First-principles data

r2SCAN+rVV10 shifted to the HSE06 gap run on Rb3PrAc2Se6 (C2/m) (remark: 4f levels left out) finished: energy at which direct absorption first reaches 1 per micrometre = 3.34 eV, theoretical offset of the absorption onset above the band gap = 0.29 eV, energy at which direct absorption first reaches 10 per micrometre = 3.48 eV, linear absorption coefficient (direct transitions, 589 nm) = 0.00 per μm, maximum theoretical PV efficiency for a 0.5-micrometer-thick absorber (direct absorption only) = 2.1 %
DFT (r2SCAN) run on CoPd3In2Se6 (P-3m1) finished: average Bader volume of Co = 10.8 Å³, average Bader volume of Pd = 17.5 Å³, average Bader volume of In = 21.3 Å³, average Bader volume of Se = 23.4 Å³
r2SCAN shifted to the HSE06 gap run on PuBO3 (P2_1/m) finished: energy at which direct absorption first reaches 1 per micrometre = 3.34 eV, theoretical offset of the absorption onset above the band gap = 0.18 eV, energy at which direct absorption first reaches 10 per micrometre = 3.46 eV, linear absorption coefficient (direct transitions, 589 nm) = 0.00 per μm, maximum theoretical PV efficiency for a 0.5-micrometer-thick absorber (direct absorption only) = 1.9 %
DFT (r2SCAN) run on NbMn4Al (F-43m) finished: optical reflectivity R at 450 nm = 58 %, optical reflectivity R at 550 nm = 61 %, optical reflectivity R at 633 nm = 63 %, optical reflectivity R at 650 nm = 64 %
r2SCAN shifted to the HSE06 gap run on NaRuO2F2 (P2_1/c) finished: theoretical offset of the absorption onset above the band gap = 0.13 eV, energy at which direct absorption first reaches 10 per micrometre = 1.98 eV, maximum theoretical PV efficiency for a 0.5-micrometer-thick absorber (direct absorption only) = 22.4 %
DFT (r2SCAN) run on Y3RuPt2InSn2 (Amm2) finished: Fermi-level density of states = 0.70 per eV per atom
DFT (r2SCAN) run on Sr2Ag2Sn3 (Cmcm) finished: ωp = 3.22 eV, rms band velocity at the Fermi level = 5.42 ×10⁵ m/s, resistivity–mean free path product (ρλ) = 28.4 ×10⁻¹⁶ Ω m², lowest plasma frequency ωp = 2.38 eV, maximum Drude plasma frequency = 4.06 eV, resistivity–mean free path product along the best axis = 18.0 ×10⁻¹⁶ Ω m²
DFT (r2SCAN) run on BaNi2In9 (P6/mmm) finished: optical reflectivity R at 450 nm = 65 %, optical reflectivity R at 550 nm = 69 %, optical reflectivity R at 633 nm = 70 %, optical reflectivity R at 650 nm = 70 %
DFT (r2SCAN) run on TiTa4Nb4 (I4/mmm) finished: Vzz at the Ti nucleus = -0.30 ×10²¹ V/m², electric field gradient asymmetry η at the titanium nucleus = 0.23, absolute value of the nuclear quadrupole coupling constant of titanium = 1.77 MHz, highest-frequency Ti NQR line = 0.378 MHz, Vzz at the Ta nucleus = 1.47 ×10²¹ V/m², electric field gradient asymmetry η at the tantalum nucleus = 0.11
r2SCAN+rVV10 run on BiAs3 (Pmm2) finished: free-carrier plasma energy without interband screening = 1.94 eV, lowest bare plasma energy over all polarisations = 1.31 eV, lowest plasmon energy = 17.53 eV, solar absorptance αs (opaque) = 37 %, T_lum (film thickness 10 nm) = 14 %, width of the hyperbolic region = 0.22 eV
DFT (r2SCAN) run on Tl3MnCr3Se8 (R-3m) finished: heat of formation = -0.71 eV per atom
DFT (r2SCAN) run on IrAu2Zn8 (Immm) finished: heat of formation = -0.22 eV per atom